Computed values

## adsorbed NH₂ layer on Si-terminated h-MoSi₂(101̄1), 1.07 nm² of surface per periodic cell
rev-vdW-DF2 results
remark: not checked against measurements; the surface itself rearranges
average formation energy per adsorbate at a coverage of 7.5 nm⁻², relative to gas-phase NH₃ and H₂: -0.81 eV
average formation energy per adsorbate at a coverage of 9.4 nm⁻², relative to gas-phase NH₃ and H₂: -0.73 eV
average formation energy per adsorbate at a coverage of 11.2 nm⁻², relative to gas-phase NH₃ and H₂: -0.68 eV
average formation energy per adsorbate at a coverage of 12.2 nm⁻², relative to gas-phase NH₃ and H₂: -0.63 eV
average formation energy per adsorbate at a coverage of 13.1 nm⁻², relative to gas-phase NH₃ and H₂: -0.53 eV

## initially bare GaN(10-10), after adsorbing 9.1 HCl per nm², 0.99 nm² cell
r²SCAN+rVV10 results
remark: a rebuilt layer, which a real surface needn't reach
q_H from Bader charge analysis, averaged over added H with 1 N in the first coordination shell: 0.43 e
d(H-N), mean for added H bonded to 1 N: 1.032 angstrom

## RuSi (Pm-3m), free-standing 0.73 nm thick (100) film, 5 atomic layers, both faces Si-terminated, 300 K, current along [010]
r2SCAN meta-GGA results
remark: not checked against measurements; magnetic here, unlike the bulk, perhaps spuriously
conductance per unit width in the ballistic limit: 5.92 G₀/nm
area-normalized ballistic conductance: 0.629 ×10¹⁵ S/m²
ballistic conductance per unit area normalised by its bulk value: 1.45
ratio of electrical conductivity to that of the bulk for a common constant relaxation time: 0.637
majority-spin ballistic conductance fraction G_maj/(G_maj + G_min): 43 %

## Al1 Ti3 (P6₃/mmc), chemical (antisite) disorder, long-range atomic order 0.75, ordered limit 1, random limit 0
DFT (PBEsol) results
typical nearest-neighbour Al–Al separation: 2.85 angstrom
typical d_NN(Al→Ti): 2.80 angstrom
typical nearest-neighbour Ti–Ti separation: 2.80 angstrom

## Ge1 Rh2 (Pnma), relaxed using the r2SCAN functional, b the shortest axis and c the longest
HSE06 + Boltzmann transport with a constant mean free path results
remark: not checked against measurements
transverse Lorentz-force magnetoresistance Δρ/ρ (mean over three axes, B × MFP = 100 T nm): 2.7 %
transverse Lorentz-force magnetoresistance Δρ/ρ (mean over three axes, B × MFP = 1000 T nm): 56 %
longitudinal orbital magnetoresistance Δρ/ρ at Bℓ = 100 T nm, averaged over three axes: 1.1 %
longitudinal orbital magnetoresistance Δρ/ρ at Bℓ = 1000 T nm, averaged over three axes: 19 %

## the gas-phase dissociation BFI⁺ → BF⁺ + I
ωB97M-V//ωB97X-D3(BJ) results
remark: not checked against measurements
ΔE_diss(0 K): 4.85 eV

## the reaction CH2OH* → HCHO* + H* on Hf/N-terminated HfN(100)
RPBE//rev-vdW-DF2 results
remark: not checked against measurements; the program warned about an electronic state
reaction energy E_rxn, non-interacting separate adsorbates: -0.97 eV

## crystalline germanium (Fd-3m) doped to 1.4×10²¹ cm⁻³ with substitutional gallium (3.12 atomic percent), periodic neutral impurities, r2SCAN lattice of the undoped host, spin-orbit coupling neglected, conduction band minimum taken at the L point
TASK on r²SCAN geometries results
remark: not checked against measurements
VBM shift upon doping, with host-core alignment: 0.166 eV
fraction of spectral weight preserved at the valence band edge: 97 %
Ga-projected weight of the valence-band edge: 4.1 %
CBM shift upon doping, with host-core alignment: 0.132 eV
Bloch character retained by the conduction band edge: 97 %
Ga character at the bottom of the conduction band: 2.2 %